Compound  Space group  Functional  Result
Bi3AsTe6  R3m  r2SCAN+rVV10 shifted to the HSE06 gap  real part of the refractive index at 589 nm with the electric field perpendicular to c 6.41; real part of the refractive index for E ∥ c at 589 nm 7.80
UCsTe2Cl  P21/m  r2SCAN+rVV10 shifted to the HSE06 gap  refractive index at 589 nm for light polarized at 42° to a 2.04; principal refractive index at 589 nm (axis inclined 24° to c) 2.48; refractive index along the b axis at 589 nm 2.65
Cr7P6O24  P-1  r2SCAN+U shifted to the HSE06 gap  refractive index at 589 nm for light polarized at 41° to a 1.85; principal refractive index at 589 nm (axis inclined 47° to c) 1.88; index of refraction at 589 nm along a principal axis tilted 33° from b 1.90
Ca3Cs2F8  C2/m  r2SCAN shifted to the HSE06 gap  589 nm index of refraction with vibration direction approximately normal to (100) 1.41; principal refractive index at 589 nm (axis inclined 6° to c) 1.42; refractive index along the b axis at 589 nm 1.42
NaLuS2O8  P21/m  r2SCAN shifted to the HSE06 gap  refractive index along the b axis at 589 nm 1.63; refractive index at 589 nm for light polarized at 32° to a 1.63; principal refractive index at 589 nm (axis inclined 39° to c) 1.68
Sc3O3Se  R-3  r2SCAN shifted to the HSE06 gap  real part of the refractive index at 589 nm with the electric field perpendicular to c 1.99; real part of the refractive index for E ∥ c at 589 nm 1.65
K2HfSe3  Cmcm  r2SCAN+rVV10 shifted to the HSE06 gap  n (E ∥ a, λ = 589 nm) 2.25; refractive index along the b axis at 589 nm 2.29; real part of the refractive index for E ∥ c at 589 nm 2.79
orthorhombic holmium cobaltite  -  r2SCAN+U shifted to the HSE06 gap  n (E ∥ a, λ = 589 nm) 2.50; refractive index along the b axis at 589 nm 2.44; real part of the refractive index for E ∥ c at 589 nm 2.44
Li2CrPoO6  R3  r2SCAN shifted to the HSE06 gap  real part of the refractive index at 589 nm with the electric field perpendicular to c 3.14; real part of the refractive index for E ∥ c at 589 nm 2.63
titanium(III) oxide  Immm  r2SCAN+U shifted to the HSE06 gap  n (E ∥ a, λ = 589 nm) 2.30; refractive index along the b axis at 589 nm 2.32; real part of the refractive index for E ∥ c at 589 nm 2.38
C4H5N  Pnma  r2SCAN+rVV10 shifted to the HSE06 gap  n (E ∥ a, λ = 589 nm) 1.65; refractive index along the b axis at 589 nm 1.85; real part of the refractive index for E ∥ c at 589 nm 1.76
TlK4Cl5  I4/m  r2SCAN+rVV10 shifted to the HSE06 gap  real part of the refractive index at 589 nm with the electric field perpendicular to c 1.69; real part of the refractive index for E ∥ c at 589 nm 1.72